Computed values

Q: What does LAK on r²SCAN geometries give for an H atom (neighbours In at 1.89 Å (which has 4 O), In at 1.91 Å (4 O); nearest O at 2.78 and 2.85 Å) at an O vacancy holding one H (charge 0; as H on metal; the missing O was bonded to 3 In; nearest metals In at 2.1 Å, In at 2.2 Å, In at 2.3 Å, Ga at 3.0 Å and Zn at 3.4 Å) in amorphous In-Ga-Zn oxide (In:Ga:Zn = 4:2:3) (remark: not checked against measurements; a learned potential made the glass; it may ionize in a larger cell; this form is never the stable one in HSE06)?
A: The ¹H isotropic hyperfine coupling constant is 26.5 MHz, the principal value of A(¹H) with the smallest magnitude is 23.7 MHz, the ¹H hyperfine interaction along the principal axis of second-strongest coupling is 24.4 MHz and the ¹H A-tensor principal value (largest by absolute value) is 31.5 MHz.

Task: estimate the HSE06 on r²SCAN geometries result for an H atom (neighbours In at 1.90 Å (which has 5 O), In at 1.97 Å (3 O); nearest O at 2.65 and 2.88 Å) at an O vacancy holding one H (charge 0; as H on metal; the missing O was bonded to 2 In and 1 Zn; nearest metals In at 1.6 Å, Zn at 2.4 Å, In at 2.4 Å, Ga at 3.0 Å and In at 3.7 Å) in low-density a-InGaZnO₄ (ρ = 4.75 g/cm³) (remark: not checked against measurements; a learned potential made the glass; it may ionize in a larger cell; this form is never the stable one in HSE06).
Answer: ¹H isotropic hyperfine coupling constant 172 MHz, principal value of A(¹H) with the smallest magnitude 165 MHz, ¹H hyperfine interaction along the principal axis of second-strongest coupling 167 MHz and ¹H A-tensor principal value (largest by absolute value) 183 MHz

Q: What does r2SCAN meta-GGA give for an H that isn't a hydroxyl's at an O vacancy holding one H (charge 0; with one electron trapped on metals) in amorphous In-Ga-Zn oxide (In:Ga:Zn = 10:1:1) (remark: not checked against measurements; a learned potential made the glass; such forms are almost never the stable ones; most sites may ionize in a larger cell; some sites have a separate and much higher structure than the next lower charge's)?
A: The mean ¹H Fermi contact hyperfine coupling across 6 sites is 76 MHz, the lowest ¹H A_iso among 6 sites is 14 MHz, the maximum ¹H Fermi contact term among 6 sites is 302 MHz and the ¹H isotropic HFCC std. dev. (1σ, 6 sites) is 112 MHz.

Q: What does r2SCAN meta-GGA give for an H atom (neighbours Zn at 1.62 Å (which has 3 O), Zn at 1.81 Å (4 O), Zn at 1.90 Å (4 O); nearest O at 2.30 and 2.56 Å) at an O vacancy with one H 4.0 Å away (charge 0; as H on metal; the missing O was bonded to 4 Zn; the metals nearest to the vacant site are Zn at 1.7 Å, Zn at 1.9 Å, Zn at 2.0 Å, In at 2.5 Å and Zn at 3.2 Å) in amorphous In-Ga-Zn oxide (In:Ga:Zn = 5:1:6) (remark: not checked against measurements; a learned potential made the glass; it may ionize in a larger cell; this form is never the stable one in HSE06)?
A: The ¹H isotropic hyperfine coupling constant is 28.3 MHz, the principal value of A(¹H) with the smallest magnitude is 27.3 MHz, the ¹H hyperfine interaction along the principal axis of second-strongest coupling is 28.1 MHz and the ¹H A-tensor principal value (largest by absolute value) is 29.7 MHz.

Task: estimate the LAK on r²SCAN geometries result for an H atom (neighbours Zn at 1.75 Å (which has 4 O); nearest O at 2.53 and 2.64 Å; H at 0.922 Å) at an O vacancy holding two H (charge +1; as H2; the missing O was bonded to 2 Ga and 2 Zn; nearest metals Ga at 2.2 Å, Ga at 2.3 Å, Zn at 2.3 Å, Zn at 2.4 Å and Zn at 3.4 Å) in a-Ga-Zn-O (cation ratio Ga:Zn = 2:1) (remark: not checked against measurements; a learned potential made the glass; this form is never the stable one in HSE06).
Answer: ¹H isotropic hyperfine coupling constant 177 MHz, principal value of A(¹H) with the smallest magnitude 165 MHz, ¹H hyperfine interaction along the principal axis of second-strongest coupling 167 MHz and ¹H A-tensor principal value (largest by absolute value) 198 MHz

Q: What does LAK on r²SCAN geometries give for an H atom (neighbours In at 1.89 Å (which has 4 O), In at 2.06 Å (5 O), In at 2.20 Å (5 O); nearest O at 2.48 and 2.66 Å) at an O vacancy holding one H (charge 0; as H on metal; the missing O was bonded to 4 In; nearest metals In at 2.1 Å, In at 2.1 Å, In at 2.1 Å, In at 2.6 Å and In at 2.9 Å) in amorphous phase of In-Ga-Zn-O with 3:2:1 cation stoichiometry (remark: not checked against measurements; a learned potential made the glass; it may ionize in a larger cell; this form is never the stable one in HSE06)?
A: The ¹H isotropic hyperfine coupling constant is 20.8 MHz, the principal value of A(¹H) with the smallest magnitude is 18.2 MHz, the ¹H hyperfine interaction along the principal axis of second-strongest coupling is 18.6 MHz and the ¹H A-tensor principal value (largest by absolute value) is 25.6 MHz.

Q: What does LAK on r²SCAN geometries give for an H atom (neighbours Ga at 1.52 Å (which has 3 O); nearest O at 2.62 and 2.70 Å) at an O vacancy holding one H (charge 0; as H on metal; the missing O was bonded to 3 Ga; nearest metals Ga at 1.5 Å, Ga at 2.9 Å, Ga at 3.1 Å, Ga at 3.2 Å and Ga at 3.3 Å) in a-Ga-Zn-O (cation ratio Ga:Zn = 5:1) (remark: not checked against measurements; a learned potential made the glass; this form is never the stable one in HSE06)?
A: The ¹H isotropic hyperfine coupling constant is 1.3 MHz, the principal value of A(¹H) with the smallest magnitude is 0.0 MHz, the ¹H hyperfine interaction along the principal axis of second-strongest coupling is 0.7 MHz and the ¹H A-tensor principal value (largest by absolute value) is 3.0 MHz.

Task: estimate the LAK on r²SCAN geometries result for an H atom (neighbours Ga at 1.60 Å (which has 3 O), Ga at 2.05 Å (4 O); nearest O at 2.52 and 2.68 Å) at an O vacancy holding one H (charge 0; as H on metal; the missing O was bonded to 2 In and 2 Ga; nearest metals Ga at 1.9 Å, Ga at 2.1 Å, In at 2.2 Å, In at 2.6 Å and Ga at 3.4 Å) in a-In-Ga-O (cation ratio In:Ga = 2:1) (remark: not checked against measurements; a learned potential made the glass; the structure isn't a minimum in HSE06; it may ionize in a larger cell; this form is never the stable one in HSE06).
Answer: ¹H isotropic hyperfine coupling constant 25.3 MHz, principal value of A(¹H) with the smallest magnitude 17.7 MHz, ¹H hyperfine interaction along the principal axis of second-strongest coupling 18.7 MHz and ¹H A-tensor principal value (largest by absolute value) 39.5 MHz

Q: What does LAK on r²SCAN geometries give for an H atom (neighbours Zn at 1.73 Å (which has 3 O), In at 1.98 Å (5 O); nearest O at 2.72 and 2.83 Å) at an O vacancy holding one H (charge 0; as H on metal; the missing O was bonded to 2 In and 2 Zn; nearest metals Zn at 1.9 Å, In at 2.3 Å, In at 2.3 Å, Zn at 2.5 Å and Zn at 3.1 Å) in amorphous phase of In-Ga-Zn-O with 3:1:1 cation stoichiometry (remark: not checked against measurements; a learned potential made the glass; it may ionize in a larger cell; this form is never the stable one in HSE06)?
A: The ¹H isotropic hyperfine coupling constant is 78.1 MHz, the principal value of A(¹H) with the smallest magnitude is 74.0 MHz, the ¹H hyperfine interaction along the principal axis of second-strongest coupling is 76.1 MHz and the ¹H A-tensor principal value (largest by absolute value) is 84.2 MHz.

Q: What does r2SCAN meta-GGA give for an H atom (neighbours Ga at 1.65 Å (which has 3 O), Zn at 1.76 Å (3 O); nearest O at 2.59 and 2.68 Å) at an O vacancy holding one H (charge 0; as H on metal; the missing O was bonded to 2 Ga and 1 Zn; nearest metals Zn at 1.7 Å, Ga at 1.9 Å, Ga at 1.9 Å, Ga at 3.1 Å and Zn at 3.3 Å) in amorphous phase of In-Ga-Zn-O with 1:2:1 cation stoichiometry (remark: not checked against measurements; a learned potential made the glass; it may ionize in a larger cell; this form is never the stable one in HSE06)?
A: The ¹H isotropic hyperfine coupling constant is 138 MHz, the principal value of A(¹H) with the smallest magnitude is 129 MHz, the ¹H hyperfine interaction along the principal axis of second-strongest coupling is 131 MHz and the ¹H A-tensor principal value (largest by absolute value) is 154 MHz.

Q: What does HSE06 on r²SCAN geometries give for an H atom (neighbours Ga at 1.63 Å (which has 3 O), In at 1.99 Å (4 O); nearest O at 2.45 and 2.65 Å) at an O vacancy holding one H (charge 0; as H on metal; the missing O was bonded to 1 In and 2 Ga; nearest metals In at 2.1 Å, Ga at 2.1 Å, Ga at 2.2 Å, Ga at 3.1 Å and In at 3.4 Å) in a-In-Ga-O (cation ratio In:Ga = 1:1) (remark: not checked against measurements; a learned potential made the glass; this form is never the stable one in HSE06)?
A: The ¹H isotropic hyperfine coupling constant is 19.6 MHz, the principal value of A(¹H) with the smallest magnitude is 17.1 MHz, the ¹H hyperfine interaction along the principal axis of second-strongest coupling is 17.7 MHz and the ¹H A-tensor principal value (largest by absolute value) is 24.1 MHz.

Q: What does r2SCAN meta-GGA give for an H atom (neighbours Ga at 1.68 Å (which has 4 O), In at 2.02 Å (5 O); nearest O at 2.60 and 2.85 Å) at an O vacancy holding one H (charge 0; as H on metal; the missing O was bonded to 1 In, 1 Ga and 1 Zn; nearest metals In at 1.9 Å, Ga at 1.9 Å, Zn at 2.3 Å, Ga at 3.5 Å and Ga at 3.7 Å) in amorphous phase of In-Ga-Zn-O with 1:4:1 cation stoichiometry (remark: not checked against measurements; a learned potential made the glass; it may ionize in a larger cell; this form is never the stable one in HSE06)?
A: The ¹H isotropic hyperfine coupling constant is 51.7 MHz, the principal value of A(¹H) with the smallest magnitude is 45.7 MHz, the ¹H hyperfine interaction along the principal axis of second-strongest coupling is 46.1 MHz and the ¹H A-tensor principal value (largest by absolute value) is 63.3 MHz.